* Mn<sub>2</sub>RhIn in F-43m, on the lattice of Mn2CoIn: AM05 net magnetic moment μ 1.74 Bohr magnetons per atom
* Sr<sub>2</sub>CrNbO<sub>6</sub> in C2/m, at 2 GPa: r2SCAN+rVV10 (remark: not the ground state) net magnetic moment μ 0.30 Bohr magnetons per atom